Simulation summary

Task: estimate the RPBE//rev-vdW-DF2 result for 1,3-CHD* → cyclo[CH2CHCHCHCHCH]* + H* on the Mo(321) surface (chd: 1,3-cyclohexadiene) (remark: not checked against measurements).
Answer: reaction energy E_rxn, non-interacting separate adsorbates -0.33 eV